## Al(CH3)2Br(a) → Al(CH3)2(a) + Br(a) on the Al-terminated (110) face of Al3Ti
rev-vdW-DF2 results
remark: this method puts whole depositions too far uphill; an adsorbate has partly split
reaction energy (each species adsorbed separately): -0.05 eV

## InGaZnO4 in the amorphous state, O atom (bonded to 2 In, 1 Ga and 1 Zn; 3.65 Å from the defect) at interstitial H (charge -1; as a hydroxyl; nearest metals Zn at 2.4 Å, Ga at 2.5 Å, Ga at 2.5 Å, In at 2.7 Å and Zn at 3.2 Å)
r²SCAN results
remark: not checked against measurements; a learned potential made the glass; metals trap two of the electrons, and in HSE06 such forms are almost never as stable as charge +1; includes a lasting rearrangement of the glass; without the cell's charged background, about 0.2 eV higher per unit of positive charge; with the core hole its sign may differ
initial-state O 1s binding-energy shift (relative to its element's mean in the defect-free film): -0.02 eV
initial-state O 1s binding-energy shift (relative to the same atom without the defect): 0.02 eV

## Ni2Si in Pnma, P interstitial defect
r²SCAN results
remark: not checked against measurements; a host atom left its site as it relaxed
formation energy relative to that of P's most stable site (extreme Ni-rich limit, where a native defect costs no energy): 4.90 eV
formation energy relative to that of P's most stable site (extreme Si-rich limit, where a native defect costs no energy): 2.66 eV
formation energy relative to that of P's most stable site (chemical potentials midway between their two extremes): 3.78 eV

## amorphous In-Ga-Zn oxide (In:Ga:Zn = 1:1:4), O atom (bonded to 1 In and 3 Zn at 1.96 to 2.11 Å) (the lower in coupling of 2 such), defect-free, quenched sample 4
r²SCAN results
remark: such values missed their lab check; a learned potential made the glass; the sign means little, as η is near 1
quadrupole coupling C_Q of ¹⁷O: -2.27 MHz
field-gradient asymmetry η: 0.93

## diamond cubic Si in Fd-3m, substitutional Y, charge 0, spin 1/2, about C1 symmetry, nucleus: Y with 6 Si at 2.70 to 3.31 Å, part of the defect, 2.8 Å from the atom with the most spin
HSE results
remark: sensitive to the k-mesh
net spin on the atom (in its Voronoi cell): 0.047 electrons
net p spin on the atom (in its PAW sphere): 0.039 electrons
net d spin on the atom (in its PAW sphere): 0.024 electrons
net f spin on the atom (in its PAW sphere): 0.002 electrons

## Al2SiO5 in the amorphous state, reaction Si-O + NH3 → Si-NH2 + H-O of one molecule with one Si-O bond, at one 1.61 Å bond picked for a low transition state, with the attacked Si bonded to 4 O, and the leaving O to 1 Si and 1 Al at an angle of 122° to the bond
transition-state theory on r2SCAN+rVV10 results
remark: not checked against measurements; a learned potential made the glass; other bonds change too; the search is unsure in glasses with a metal; rough, as the saddle's unstable mode wasn't resolved; the attacked bond doesn't fully break; no tunnelling or back reaction
log10 of the rate per bond in s⁻¹ (in equilibrium with the gas at 1 bar, 400 °C): -0.1
log10 of the rate per bond in s⁻¹ (in equilibrium with the gas at 1 bar, 900 °C): 2.0

## the gas-phase ion-pair formation e⁻ + Si(SiH3)Cl → Si(SiH3)⁺ + Cl⁻ + e⁻
r2SCAN-D4//ωB97X-D3(BJ) results
remark: not checked against measurements
thermochemical threshold energy at 0 K: 8.59 eV

## hcp Ru(0001)/MnP-type PdSi(010) interface, listed from the bottom up, matched at 16:3 surface cells, strained by up to 1.6%, each crystal's close-packed rows turned from the last one's by 9°
LAK + Landauer transport results
remark: the same calculation in r2SCAN missed its lab check on sharp joins of pure metals; an idealized interface; may not be converged; a lower structure may exist
specific resistance: 1.87 fΩ m²
mean electron reflection probability (incident from the lower Ru): 81.3 %
mean electron reflection probability (incident from the upper PdSi): 36.1 %
Landauer conductance per area: 0.3135 ×10¹⁵ S/m²

## GaN (wurtzite), (0001) film at -1% biaxial strain
r²SCAN results
remark: not checked against measurements
longitudinal sound speed along c at open circuit: 8.27 km/s

## pristine NiSi(010) in the Pnma setting with b as the smallest lattice parameter, surface Ni atom (bonded to H and 5 Si, and to Ge of the adsorbate; 0.2 Å above the adsorbate-free surface's top heavy atom) beside reacted GeH4 (split into GeH3 (on Ni and Si) and H (on Si)), coverage 0.89 per nm²
r2SCAN ΔSCF on r2SCAN+rVV10 geometries results
remark: its lab check passed, but had no case like this; the thin slab distorts; the surface is metastable, as it has a lower form; its calibration, in a metal, may not carry over; other products may be lower
core-level Ni 2p3/2 binding energy (from the Fermi level, calibrated to one measured line): 853.12 eV

## Ru in P6_3/mmc, interstitial C paired with Ti substituting for Ru, 96-site supercell
r²SCAN results
remark: not checked against measurements; only an order of magnitude, with no vibrational entropy
log10 of the equilibrium pairing constant (the pairs' concentration over the product of the lone atoms', all per host atom, in dilute solution at 100 °C): 7.5
log10 of the equilibrium pairing constant (the pairs' concentration over the product of the lone atoms', all per host atom, in dilute solution at 400 °C): 4.5

## Σ37 (610)[001] symmetric tilt grain boundary in fcc Cu
GGA-PBEsol results
remark: the same calculation in r2SCAN missed its lab check
grain boundary energy: 0.930 J/m²

## Si0.5Ge0.5(100)-(2×1) slab with every dimer atom bonded to a single H, etch step H(g) → H (on its neighbour Si), with the surface's Si-Si parted (the first reaction of H• near the Ge-Si dimer bond of (*Ge)2(*SiH)GeH), 1.22 nm² cell
HSE06-D3(BJ)//r2SCAN+rVV10 with a ωB97M-V cluster correction results
remark: not checked against measurements; one random arrangement of the alloy
reaction energy (from the separated reactants to the product): -1.01 eV

## gaseous MoH⁻, anion of: molybdenum monohydride
ωB97M-V//ωB97X-D3(BJ) results
remark: a ground state's spin is unsure
ground-state spin multiplicity: 5

## (CH3)2NNH2(ad) → CH3N(CH2)NH2(ad) + H(ad) on β-Mo2N(001) (Mo/N-terminated)
optB88-vdW//rev-vdW-DF2 results
remark: the same calculation in rev-vdW-DF2 missed its lab check
activation barrier from the adsorbed reactant: 0.72 eV
energy of the transition state relative to the gas-phase reactant: -1.18 eV

## a free-standing (110) film of 8 cation layers cut from polar orthorhombic (Pca21) Hf0.5Zr0.5O2, polar axis c, Hf and Zr in alternate planes, at -3% biaxial strain, bare
one-shot HSE06 on r2SCAN+rVV10 orbitals and geometries results
remark: not checked against measurements; it may have no barrier to the lower form; only metastable; the k-mesh can miss a band edge
ionisation energy (mean of both faces): 6.24 eV
electron affinity (mean of both faces): 1.23 eV
calculated band gap (counting any surface states): 5.01 eV